{"compound": "H-terminated Si(100)-(2×1) (one H per dimer atom)", "system": "band of the antisymmetric deformation of CH3 bonded to O (mixed with the antisymmetric deformation of CH3 bonded to C; umbrella of CH3 bonded to O; 2 modes per cell) at the reacting site after the step Si-H* + Hf(MeCp)2Me(OMe) → Si-Hf(MeCp)2(OMe)* + CH4, cell covering 1.2 square nanometres", "method": "r2SCAN+rVV10", "remark": "not checked against measurements; the product may have lower forms", "IR intensity per cell with the field normal to the surface [km/mol]": 0.6}
{"compound": "amorphous SiO2 with 4.1 OH per nm²", "system": "band of the rock of CH3 bonded to C (mixed with the rock of CH3 bonded to N; the lower in wavenumber of 2 such; one mode per cell) at the reacting site after the step O-H* + (O)2Hf(NEtMe)2* → (O)3Hf(NEtMe)* + HNEtMe (earlier: Hf(NEtMe)4 binds at O-H and loses NEtMe as HNEtMe, then the grafted group loses NEtMe as HNEtMe to another O-H), 1.5 nm² cell", "method": "rev-vdW-DF2", "remark": "not checked against measurements; one small patch, and a learned potential made the glass; the product may have lower forms", "IR intensity per cell with the field normal to the surface [km/mol]": 1.9}
{"compound": "amorphous InGaZnO4 with 6.9 OH/nm²", "system": "band of the rock of CH3 bonded to C (mixed with the C-C stretch of CH3 bonded to C; the 3rd highest in wavenumber of 3 such; 2 modes per cell) at the reacting site before the step O-H* + O-SiH2(NHtBu)* → (O)2SiH2* + tBuNH2 (earlier: SiH2(NHtBu)2 binds at O-H and loses NHtBu as tBuNH2), cell covering 1.2 square nanometres", "method": "rev-vdW-DF2", "remark": "not checked against measurements; one small patch, and a learned potential made the glass", "IR intensity per cell with the field normal to the surface [km/mol]": 1.7}
{"compound": "amorphous Si3N4 with 4.3 NH2/nm² and 4.3 NH/nm²", "system": "band of the Si-N stretch of NH2 bonded to Si (mixed with the motion of the slab's own bonds; 4 modes per cell) at the reacting site before the step N-H* + HfCl4 → N-HfCl3* + HCl, cell covering 1.2 square nanometres", "method": "PBEsol", "remark": "not checked against measurements; one small patch, and a learned potential made the glass; rough, from few k-points", "per-cell infrared absorption intensity summed over x and y in the surface plane [km/mol]": 410}
{"compound": "hydroxylated monoclinic HfO2(-111) slab carrying 2.3 bridging and 2.3 terminal OH groups per square nanometer", "system": "band of the O-H stretch of OH bonded to two Hf (one mode per cell) at the reacting site before the step O-MoF5* + H2O → O-MoF4(OH)* + HF (earlier: MoF6 binds at O-H and loses F as HF), cell covering 1.3 square nanometres", "method": "r2SCAN+rVV10", "remark": "not checked against measurements; other bonds also changed, which the equation doesn't show", "IR intensity per cell with the field normal to the surface [km/mol]": 39}
{"compound": "bare Mo(110)", "system": "band of the antisymmetric deformation of CH3 bonded to three Mo (mixed with the umbrella of CH3 bonded to three Mo; the lower in wavenumber of 2 such; one mode per cell) at the reacting site after the step InMe3 → InMe2* + Me*, 1.1 nm² cell", "method": "r2SCAN+rVV10", "remark": "not checked against measurements; the product may have lower forms", "IR intensity per cell with the field normal to the surface [km/mol]": 2.0}
{"compound": "hydroxylated α-Al2O3(0001), with 15.3 bridging OH per nm²", "system": "band of the Hf-O stretch of OH bonded to Hf (one mode per cell) at the reacting site after the step O-H* + O-Hf(OH)3* → (O)2Hf(OH)2* + H2O (earlier: HfCl4 binds at O-H and loses Cl as HCl, then H2O replaces the grafted group's Cl with OH, releasing HCl (three times)), 1.4 nm² cell", "method": "r2SCAN+rVV10", "remark": "not checked against measurements; the product may have lower forms", "IR intensity per cell with the field normal to the surface [km/mol]": 47}